Within GGA-PBEsol, Co7PdMn4Ga4 (space group Fd-3m, cubic) (dopants on mutually distant sites) is found to have a DOS spin polarization near E_F of 50.86 %, a net μ_spin per cell of 34.48 Bohr magnetons, a maximum local spin moment of 2.961 Bohr magnetons and a binding energy E_b of the defect pair (negative for attraction) of 0.261 eV.